Crystal, Symmetry, Theory, Energy offset between the first and second valence bands [eV]
orthorhombic Cs3Cd2Br3Cl4, Immm, r2SCAN+rVV10, 0.00